ordered GeSe0.75S0.25 in P-1, B_S, ordered alloy by DD-RSH-CAM (remark: a charge may not be stable; a further charge may be stable) => highest stable charge 3 e
inverse spinel Zn2SnO4 in P4122, Co_Sn by r²SCAN with HSE06 band edges (remark: a further charge may be stable; this method missed its lab check) => highest stable charge 1 e, lowest stable charge -1 e